Calculated properties

PBEsol against the same mixture relaxed again run on Y₃Co₈Ge in P6₃/mmc, #194, compare: mixture finished: energy in PBEsol above the mixture of its competing phases = 12 meV per atom
PBEsol against the same mixture run on Ta₇PtB₈ in Pmmn, #59, compare: mixture finished: energy in PBEsol above the mixture of its competing phases = 7 meV per atom
PBEsol against the same mixture relaxed again run on LuPt₂In in P6₃/mmc, #194, compare: mixture finished: energy in PBEsol above the mixture of its competing phases = -14 meV per atom
PBEsol against the same mixture relaxed again run on Ba4CuNiTi2O12 in Cm, compare: mixture finished: energy in PBEsol above the mixture of its competing phases = 35 meV per atom
PBEsol against the same mixture relaxed again run on MgIn₂O₄ in P4₁22, #91, compare: mixture finished: energy in PBEsol above the mixture of its competing phases = 26 meV per atom
PBEsol against the same mixture relaxed again run on Hf₅Ti₂N₈ in Immm, #71, compare: mixture finished: energy in PBEsol above the mixture of its competing phases = 23 meV per atom
PBEsol against the same mixture relaxed again run on LaCeO₂ in P-6m2, #187, compare: mixture finished: energy in PBEsol above the mixture of its competing phases = 163 meV per atom
PBEsol against the same mixture relaxed again run on CaPtSiO5 in P-1, compare: mixture finished: energy in PBEsol above the mixture of its competing phases = 47 meV per atom